First-principles data

AlPtNd (Pnma) / r2SCAN / electron-phonon coupling strength: 0.58 / share of the total EPC constant due to the three lowest-frequency phonon branches: 28 % / Tc (superconducting, no 4f moments): 1.5 K / anisotropic superconducting Tc neglecting 4f magnetic moments: 1.5 K / McMillan Tc neglecting 4f magnetic moments: 1.7 K / Tc (Allen-Dynes, no 4f moments): 1.7 K